Computed values

amorphous Ge₅Se₈₁Si₁₄ by r2SCAN+rVV10 (remark: a learned potential made the glass) → harmonic heat capacity (100 K) 0.225 J/(g K), harmonic heat capacity (150 K) 0.271 J/(g K), harmonic heat capacity (200 K) 0.297 J/(g K), harmonic heat capacity (250 K) 0.312 J/(g K), harmonic heat capacity (300 K) 0.322 J/(g K), harmonic heat capacity (400 K) 0.333 J/(g K)
amorphous O₀.₆₂₅Al₀.₂₅Ti₀.₁₂₅ by r2SCAN+rVV10 (remark: a learned potential made the glass) → harmonic heat capacity (100 K) 0.224 J/(g K), harmonic heat capacity (150 K) 0.389 J/(g K), harmonic heat capacity (200 K) 0.532 J/(g K), harmonic heat capacity (250 K) 0.647 J/(g K), harmonic heat capacity (300 K) 0.737 J/(g K), harmonic heat capacity (400 K) 0.857 J/(g K)
amorphous La₀.₄₁Si₀.₄Zr₀.₁₉O₁.₇₉₅ by r2SCAN+rVV10 (remark: a learned potential made the glass) → harmonic heat capacity (500 K) 0.526 J/(g K), harmonic heat capacity (600 K) 0.547 J/(g K)
Fe₇₃Nb₁₀Si₁₇ glass by r²SCAN (remark: a learned potential made the glass) → harmonic heat capacity (100 K) 0.233 J/(g K), harmonic heat capacity (150 K) 0.321 J/(g K), harmonic heat capacity (200 K) 0.369 J/(g K), harmonic heat capacity (250 K) 0.396 J/(g K), harmonic heat capacity (300 K) 0.412 J/(g K), harmonic heat capacity (400 K) 0.430 J/(g K)
amorphous Si60B40 at 1.956 g/cm³ by r2SCAN+rVV10 (remark: a learned potential made the glass) → harmonic heat capacity (100 K) 0.305 J/(g K), harmonic heat capacity (150 K) 0.501 J/(g K), harmonic heat capacity (200 K) 0.655 J/(g K), harmonic heat capacity (250 K) 0.769 J/(g K), harmonic heat capacity (300 K) 0.854 J/(g K), harmonic heat capacity (400 K) 0.965 J/(g K)
Ni₀.₇Si₀.₃ glass by r²SCAN (remark: a learned potential made the glass) → harmonic heat capacity (100 K) 0.240 J/(g K), harmonic heat capacity (150 K) 0.338 J/(g K), harmonic heat capacity (200 K) 0.394 J/(g K), harmonic heat capacity (250 K) 0.428 J/(g K), harmonic heat capacity (300 K) 0.448 J/(g K), harmonic heat capacity (400 K) 0.471 J/(g K)
amorphous Si₀.₅₈B₀.₄₂O₁.₇₉ by r2SCAN+rVV10 (remark: a learned potential made the glass; the cells have voids) → harmonic heat capacity (500 K) 1.05 J/(g K), harmonic heat capacity (600 K) 1.13 J/(g K)
amorphous Si₀.₈₈B₀.₁₂O₁.₉₄ by r2SCAN+rVV10 (remark: a learned potential made the glass; the cells have voids) → harmonic heat capacity (100 K) 0.265 J/(g K), harmonic heat capacity (150 K) 0.413 J/(g K), harmonic heat capacity (200 K) 0.541 J/(g K), harmonic heat capacity (250 K) 0.650 J/(g K), harmonic heat capacity (300 K) 0.743 J/(g K), harmonic heat capacity (400 K) 0.888 J/(g K)
B₁₉C₇Co₇₄ glass by r²SCAN (remark: a learned potential made the glass) → harmonic heat capacity (100 K) 0.219 J/(g K), harmonic heat capacity (150 K) 0.318 J/(g K), harmonic heat capacity (200 K) 0.381 J/(g K), harmonic heat capacity (250 K) 0.422 J/(g K), harmonic heat capacity (300 K) 0.450 J/(g K), harmonic heat capacity (400 K) 0.484 J/(g K)
amorphous C–H (84 at.% C and 16 at.% H, density 2.665 g/cm³) by r2SCAN+rVV10 (remark: a learned potential made the glass; the glass is under strong stress) → harmonic heat capacity (500 K) 1.33 J/(g K), harmonic heat capacity (600 K) 1.53 J/(g K)
amorphous Ti₀.₇Nb₀.₃O₂.₁₅ by r2SCAN+rVV10 (remark: a learned potential made the glass) → harmonic heat capacity (100 K) 0.224 J/(g K), harmonic heat capacity (150 K) 0.356 J/(g K), harmonic heat capacity (200 K) 0.460 J/(g K), harmonic heat capacity (250 K) 0.539 J/(g K), harmonic heat capacity (300 K) 0.597 J/(g K), harmonic heat capacity (400 K) 0.674 J/(g K)
B₂₀Fe₇₃Ni₇ glass by r²SCAN (remark: a learned potential made the glass) → harmonic heat capacity (100 K) 0.230 J/(g K), harmonic heat capacity (150 K) 0.331 J/(g K), harmonic heat capacity (200 K) 0.393 J/(g K), harmonic heat capacity (250 K) 0.431 J/(g K), harmonic heat capacity (300 K) 0.456 J/(g K), harmonic heat capacity (400 K) 0.485 J/(g K)
amorphous Si₀.₇₈Mg₀.₂₂O₁.₇₈ by r2SCAN+rVV10 (remark: a learned potential made the glass) → harmonic heat capacity (100 K) 0.273 J/(g K), harmonic heat capacity (150 K) 0.432 J/(g K), harmonic heat capacity (200 K) 0.563 J/(g K), harmonic heat capacity (250 K) 0.673 J/(g K), harmonic heat capacity (300 K) 0.763 J/(g K), harmonic heat capacity (400 K) 0.899 J/(g K)
amorphous Ge42Si14Te27Se17 by r2SCAN+rVV10 (remark: a learned potential made the glass) → harmonic heat capacity (500 K) 0.295 J/(g K), harmonic heat capacity (600 K) 0.298 J/(g K)
amorphous Ge₄₃Te₅₇ by r2SCAN+rVV10 (remark: a learned potential made the glass) → harmonic heat capacity (500 K) 0.237 J/(g K), harmonic heat capacity (600 K) 0.238 J/(g K)
B₁₃Fe₇₈Ta₉ glass by r²SCAN (remark: a learned potential made the glass) → harmonic heat capacity (100 K) 0.201 J/(g K), harmonic heat capacity (150 K) 0.275 J/(g K), harmonic heat capacity (200 K) 0.317 J/(g K), harmonic heat capacity (250 K) 0.343 J/(g K), harmonic heat capacity (300 K) 0.359 J/(g K), harmonic heat capacity (400 K) 0.378 J/(g K)
amorphous SiOxNy (O:N = 68:32) by r2SCAN+rVV10 (remark: a learned potential made the glass) → harmonic heat capacity (500 K) 0.965 J/(g K), harmonic heat capacity (600 K) 1.03 J/(g K)
amorphous SiAlZrOxNy (Si:Al:Zr = 60:32:8, O:N = 49:51) by r2SCAN+rVV10 (remark: a learned potential made the glass) → harmonic heat capacity (100 K) 0.192 J/(g K), harmonic heat capacity (150 K) 0.339 J/(g K), harmonic heat capacity (200 K) 0.470 J/(g K), harmonic heat capacity (250 K) 0.582 J/(g K), harmonic heat capacity (300 K) 0.674 J/(g K), harmonic heat capacity (400 K) 0.809 J/(g K)
amorphous Ga₁₁Te₈₉ by r2SCAN+rVV10 (remark: a learned potential made the glass) → harmonic heat capacity (500 K) 0.204 J/(g K), harmonic heat capacity (600 K) 0.204 J/(g K)
amorphous Al40Ta37Zr18Si5 oxide by r2SCAN+rVV10 (remark: a learned potential made the glass) → harmonic heat capacity (100 K) 0.154 J/(g K), harmonic heat capacity (150 K) 0.240 J/(g K), harmonic heat capacity (200 K) 0.311 J/(g K), harmonic heat capacity (250 K) 0.366 J/(g K), harmonic heat capacity (300 K) 0.409 J/(g K), harmonic heat capacity (400 K) 0.467 J/(g K)
amorphous Si₀.₆₆Ba₀.₃₄O₁.₆₆ by r2SCAN+rVV10 (remark: a learned potential made the glass) → harmonic heat capacity (100 K) 0.220 J/(g K), harmonic heat capacity (150 K) 0.308 J/(g K), harmonic heat capacity (200 K) 0.378 J/(g K), harmonic heat capacity (250 K) 0.435 J/(g K), harmonic heat capacity (300 K) 0.481 J/(g K), harmonic heat capacity (400 K) 0.551 J/(g K)
an amorphous solid of 47.7% Li2O, 52.3% B2O3 by moles by r2SCAN+rVV10 (remark: a learned potential made the glass) → harmonic heat capacity (500 K) 1.52 J/(g K), harmonic heat capacity (600 K) 1.63 J/(g K)
amorphous Ge₅P₁₅S₃₃Te₄₇ by r2SCAN+rVV10 (remark: a learned potential made the glass; the alloy has partly unmixed) → harmonic heat capacity (100 K) 0.206 J/(g K), harmonic heat capacity (150 K) 0.245 J/(g K), harmonic heat capacity (200 K) 0.267 J/(g K), harmonic heat capacity (250 K) 0.281 J/(g K), harmonic heat capacity (300 K) 0.290 J/(g K), harmonic heat capacity (400 K) 0.301 J/(g K)
amorphous Hf60Y22Al18 oxynitride with 20% N by r2SCAN+rVV10 (remark: a learned potential made the glass) → harmonic heat capacity (500 K) 0.372 J/(g K), harmonic heat capacity (600 K) 0.385 J/(g K)